First-principles data

Bi2TeSe2 (#12), two-dimensional structure, 1-layer-thick film by PBE+D4 -> mean electron mass 0.11 electron masses
ordered CsBr0.5Cl0.5 (#225) by PBE+D3(BJ) -> bulk modulus 16 GPa
In2Ga2AlSb5 (#160) by revTPSS (remark: doubtful: it includes the strain energy of another functional's geometry) -> energy of formation -0.05 eV per atom
cubic diamond (C), (111) facet, 10.3 Å thick hydrogen-passivated film by DFT-LDA -> computed band gap 2.82 eV [observed: bulk C (diamond, Fd-3m): band gap = 5.4 eV (298 K)]
Sc2Nb2AuAg (Cm), (010) surface, 9.1 Å film by r2SCAN meta-GGA -> density of states within about 0.2 eV of the Fermi level 0.799 states/eV per atom
cubic Laves phase ZrMo2 by rSCAN -> density of states within about 0.4 eV of the Fermi level 0.570 states/eV per atom
HfPtSi2 (010) (#26), film 20.4 angstroms in thickness by DFT (PBE) -> density of states within about 0.2 eV of the Fermi level 0.547 states/eV per atom
ordered WS0.5Se1.5 (#12), two-dimensional structure, 2L by GLLB-SC (remark: doubtful) -> hole mass (harmonic mean over directions) 1.254 m_e
ordered WSe0.25S1.75, neutral S monovacancy (V_{S}) (site 1 of 3) in a sheet, 36-atom simulation cell, with respect to the elemental phases by DFT (PBE) (remark: doubtful: it includes the strain energy of another functional's geometry) -> defect formation energy 2.78 eV
Al3PN2 (Cmc21), (110) surface, 15.1 Å film by PBE+D3(BJ) -> electron affinity 3.30 eV
W2MoS6 (#8), two-dimensional structure, 3L by PBE+D3(BJ) -> computed band gap 1.07 eV
KAu5 (#191), Ba on the K site (Ba_{K}), sublattice concentration 1/6 by PET-MAD-S 1.6 (machine-learned potential) -> substitution energy -1.57 eV